Calculated properties

Within DFT-r2SCAN, RbCdHfF<sub>7</sub> (Cmcm) is found to have a nearest neighbours (Hf–F) of 2.01 Å, a nearest neighbours (Cd–F) of 2.24 Å and a nearest neighbours (Rb–F) of 2.96 Å.
Within DFT-r2SCAN, Ag<sub>2</sub>Au<sub>3</sub>Zn<sub>7</sub> (P2/m) is found to have a mean Bader charge (Ag) of -0.07 e, a mean Bader charge (Au) of -0.62 e and a mean Bader charge (Zn) of 0.28 e.
Zr5N2 (C2/c) was studied in DFT-r2SCAN, where its mean Bader basin volume (Zr) equals 19.3 Å³ and its mean Bader basin volume (N) equals 12.4 Å³.
K<sub>3</sub>ScU<sub>2</sub>O<sub>9</sub> (P-3m1) was studied in DFT-r2SCAN, where its nearest neighbours (U–O) equals 2.03 Å, its nearest neighbours (Sc–O) equals 2.13 Å and its nearest neighbours (K–O) equals 2.93 Å.